Computed values

Q: What does r2SCAN give for a trivalent silicon defect bonded to three carbon atoms near the interface of SiO₂ on the polar faces of 4H-SiC (0.8 Å into the 4H-SiC from interface 1, the Si face, (0001), of 4H-SiC against SiO2, total charge 0, reaction: Si-H + HCl → Si-Cl + H2) (remark: one path at one site in one model; not checked against measurements)?
A: The energy of the initial state relative to the neutral passivated site alone and HCl in the gas is 0.44 eV, the energy of the transition state relative to the neutral passivated site alone and HCl in the gas is 1.86 eV, the energy of the final state relative to the neutral passivated site alone and HCl in the gas is 0.64 eV and the reaction energy from separated reactants to separated products is 0.57 eV.

Q: What does HISS give for dangling bond on a silicon atom with two Si and one O nearest neighbors, in the vicinity of the interface of the Si(001)/SiO₂/HfO₂ stack (0.6 Å into the Si from interface 1, the upper (001) face of Si against SiO2, total charge 0, reaction: Si-H + HCl → Si-Cl + H2) (remark: one path at one site in one model; not checked against measurements)?
A: The energy of the initial state relative to the neutral passivated site alone and HCl in the gas is -0.56 eV, the energy of the transition state relative to the neutral passivated site alone and HCl in the gas is 2.12 eV and the reaction energy from separated reactants to separated products is -0.31 eV.

Q: What does r2SCAN give for a Si dangling bond back-bonded to three O atoms near the interface of SiO₂ on Si₀.₇₅Ge₀.₂₅(001) strained to Si (3.6 Å into the amorphous SiO2 from interface 2, total charge 0, reaction: Si-H + HCl → Si-Cl + H2) (remark: one path at one site in one model; not checked against measurements)?
A: The energy of the initial state relative to the neutral passivated site alone and HCl in the gas is -0.07 eV, the energy of the transition state relative to the neutral passivated site alone and HCl in the gas is 1.49 eV, the energy of the final state relative to the neutral passivated site alone and HCl in the gas is -0.58 eV and the reaction energy from separated reactants to separated products is -0.87 eV.